Computed values

- gadolinium diboride deposited on O-terminated diamond (110): r2SCAN with HSE06 band edges (remark: this method failed its lab check; 4f levels left out) electron barrier 2.40 eV, hole barrier 2.89 eV
- P4/mmm FePt(100) on R-3m CaCN2(01-12): r2SCAN+rVV10 with HSE06 band edges (remark: this method failed a lab check: a barrier's change between two metals on one substrate) electron barrier 2.25 eV, hole barrier 2.60 eV
- tin (100) on a beryllium aluminate (100) substrate: r2SCAN+rVV10 with HSE06 band edges electron barrier 4.97 eV
- MoNi$_3$ deposited on O-terminated diamond (001): r2SCAN with HSE06 band edges (remark: this method failed its lab check) electron barrier 2.68 eV, hole barrier 2.61 eV
- TaMoN on BeTe(001): r2SCAN with HSE06 band edges (remark: this method failed its lab check) electron barrier 2.02 eV, hole barrier 0.39 eV
- Ta2Ni on 3C-SiC(110): r2SCAN with HSE06 band edges (remark: this method failed its lab check) electron barrier 0.32 eV, hole barrier 1.91 eV
- molybdenum disilicide deposited on silicon (001), with interfacial Cl: r2SCAN with HSE06 band edges (remark: this method failed its lab check) electron barrier 0.68 eV, hole barrier 0.44 eV
- IrSi on AlGaAs2(001): r2SCAN with HSE06 band edges (remark: this method failed a lab check: a barrier's change between two contacts on one III–V crystal; this method failed a lab check: a barrier's change between two nitrides or other such compounds on Si or Ge) electron barrier 0.94 eV, hole barrier 0.80 eV
- P4132 Ta3Al2C(110) on Fm-3m Mg2Sn(110): r2SCAN+rVV10 with HSE06 band edges (remark: this method failed a lab check: a barrier's change between two metals on one substrate) electron barrier 0.22 eV, hole barrier -0.18 eV
- trigonal platinum diselenide (0001)/titanium dioxide (110) [P4$_2$/mnm]: r2SCAN+rVV10 with HSE06 band edges (remark: this method failed a lab check: a barrier's change between two metals on one substrate) electron barrier 0.64 eV, hole barrier 2.73 eV
- palladium deposited on 4H-SiC (000$\bar{1}$): r2SCAN with HSE06 band edges (remark: this method failed its lab check) electron barrier 0.98 eV, hole barrier 2.15 eV; vs experiment: Pd on SiC (4H): Schottky barrier for electrons 1.18 eV ((0001) face, n-type, as-deposited contact, C-V)
- P42/mnm RuO2(101) on P42/mnm FeF2(101): r2SCAN+rVV10 with HSE06 band edges (remark: this method failed a lab check: a barrier's change between two metals on one substrate) electron barrier 2.01 eV, hole barrier 1.70 eV
- P4/mmm NbIr(101) on R-3m RbSmS2(10-14): r2SCAN+rVV10 with HSE06 band edges (remark: this method failed a lab check: a barrier's change between two metals on one substrate; 4f levels left out) electron barrier 0.25 eV, hole barrier 2.84 eV
- a-Ga$_{0.8}$La$_{0.2}$O$_{1.09}$N$_{0.27}$/gallium nitride gate stack: r2SCAN with hybrid band edges (remark: a learned potential made the glass; this method failed a lab check: barrier for electrons) electron barrier 0.806 eV
- Os(0001) on ZrO2(110) (polar orthorhombic hafnia structure): r2SCAN+rVV10 with HSE06 band edges electron barrier 2.43 eV
- trigonal Sb$_2$Te (0001)/rhombohedral IGZO (11$\bar{2}$0): r2SCAN+rVV10 with HSE06 band edges (remark: this method failed a lab check: a barrier's change between two metals on one substrate) electron barrier 0.70 eV, hole barrier 2.28 eV
- rhenium monosilicide deposited on silicon (001), with interfacial Zr: r2SCAN with HSE06 band edges (remark: this method failed its lab check) electron barrier 0.68 eV, hole barrier 0.44 eV
- VPd3 on GaSb(001): r2SCAN with HSE06 band edges (remark: this method failed its lab check) electron barrier 0.50 eV, hole barrier 0.03 eV
- silver (111) on a tin dioxide (100) substrate: r2SCAN+rVV10 with HSE06 band edges electron barrier -0.63 eV; vs experiment: Ag on SnO2: Schottky barrier for electrons 0.65 eV (298 K, photoresponse)
- titanium silicon carbide deposited on InGaAs$_2$ (001): r2SCAN with HSE06 band edges (remark: this method failed a lab check: a barrier's change between two contacts on one III–V crystal; this method failed a lab check: a barrier's change between two nitrides or other such compounds on Si or Ge) electron barrier -0.28 eV, hole barrier 0.80 eV
- orthorhombic iridium monosilicide (101)/wurtz-stannite Cu$_2$CdSiSe$_4$ (010): r2SCAN+rVV10 with HSE06 band edges (remark: this method failed a lab check: a barrier's change between two metals on one substrate) electron barrier 0.64 eV, hole barrier 0.93 eV
- orthorhombic yttrium monosilicide (001)/hexagonal cadmium sulfide (10$\bar{1}$0): r2SCAN+rVV10 with HSE06 band edges (remark: this method failed a lab check: a barrier's change between two metals on one substrate) electron barrier -0.04 eV, hole barrier 2.23 eV
- diyttrium carbide deposited on zinc oxide (0001): r2SCAN with HSE06 band edges (remark: this method failed its lab check) electron barrier -0.39 eV, hole barrier 2.89 eV
- ScIr$_2$ deposited on gallium phosphide (001): r2SCAN with HSE06 band edges (remark: this method failed its lab check) electron barrier 0.94 eV, hole barrier 1.29 eV
- B2 YAg (110)/cubic indium antimonide (110): r2SCAN+rVV10 with HSE06 band edges (remark: this method failed a lab check: a barrier's change between two metals on one substrate) electron barrier -0.22 eV, hole barrier 0.31 eV
- ML molybdenum diselenide contacted by osmium (10$\bar{1}$0): r2SCAN+rVV10 with HSE06 band edges (remark: this method failed a lab check: a barrier's change between two contacts, against spectra) electron barrier 0.829 eV, hole barrier 0.976 eV
- a-Hf$_{0.6}$La$_{0.4}$O$_{1.8}$/ML tungsten diselenide gate stack: r2SCAN with hybrid band edges (remark: a learned potential made the glass; this method failed its lab check) electron barrier 2.407 eV, hole barrier 1.665 eV
- trigonal silver subfluoride (10$\bar{1}$0)/cation-ordered rock-salt lithium orthoniobate (100): r2SCAN+rVV10 with HSE06 band edges (remark: this method failed a lab check: a barrier's change between two metals on one substrate) electron barrier 2.70 eV, hole barrier 2.78 eV
- YIn deposited on cadmium telluride (001): r2SCAN with HSE06 band edges (remark: this method failed its lab check) electron barrier -0.20 eV, hole barrier 1.45 eV
- Pbcn W2C(010) on P63/mmc BaAgP(0001): r2SCAN+rVV10 with HSE06 band edges (remark: this method failed a lab check: a barrier's change between two metals on one substrate) electron barrier 0.95 eV, hole barrier -0.21 eV
- amorphous Zr0.9Si0.1O1.71N0.19 on monolayer WS2: r2SCAN with hybrid band edges (remark: a learned potential made the glass; this method failed its lab check) electron barrier 1.427 eV, hole barrier 1.63 eV
- gold diantimonide deposited on boron arsenide (110): r2SCAN with HSE06 band edges (remark: this method failed its lab check) electron barrier 1.47 eV, hole barrier 0.29 eV